r²SCAN with half a core hole gives an O atom (neighbours Ga at 1.91 Å (which has 3 O), Ga at 1.98 Å (5 O), Zn at 2.03 Å (4 O), In at 2.29 Å (6 O); 2.97 Å from the defect) at an O vacancy (charge 0; the missing O was bonded to 1 In, 1 Ga and 1 Zn; nearest metals Ga at 1.6 Å, In at 1.6 Å, Zn at 2.0 Å, In at 3.3 Å and Zn at 3.4 Å) in amorphous In-Ga-Zn oxide (In:Ga:Zn = 2:1:2) (remark: such values missed their lab check; a learned potential made the glass) an O K-edge XANES onset shift (same atom, with defect minus without) of -0.86 eV and an O K-edge NEXAFS centroid shift referenced to the same atom without the defect of -0.07 eV.